* HfTi3Si4 (Pmmm), +1% biaxial strain in the (001) plane: DFT-PBE lattice parameter along the a axis 3.747 Å, b 4.372 Å, unit-cell parameter c 7.585 Å, calculated density 5.806 g/cm³, mean NN distance 2.647 Å, d_min(Hf–first shell) 2.716 Å
* orthorhombic AuHgSn8 (C222, orthorhombic), +0.8% axial strain in the [100] direction: DFT-PBE lattice parameter along the a axis 6.809 Å, b 12.00 Å, unit-cell parameter c 6.704 Å, calculated density 8.171 g/cm³, mean NN distance 2.933 Å, d_min(Hg–first shell) 3.013 Å